Computed values

Crystal	Symmetry	Method	Result
SnF2 (tin(II) fluoride)	P-3m1	r2SCAN+rVV10	basal-plane hole effective mass 1.6 mₑ; mh* (∥ c) 6.1 mₑ
MnFeSiO4	Pnma	r2SCAN+U	mh* along b 8.6 mₑ; mh* (∥ c) 11 mₑ; hole effective mass along the a axis 46 mₑ
Na2Ca(SO4)2 (sodium calcium sulfate)	C2/c	r2SCAN	hole effective mass at 6° from the c axis 3.2 mₑ; effective hole mass along a direction tilted 6° from the normal to the b–c plane 10 mₑ
Na2PbAt4	Cmmm	r2SCAN+rVV10	mh* along b 1.0 mₑ; mh* (∥ c) 1.1 mₑ; hole effective mass along the a axis 1.1 mₑ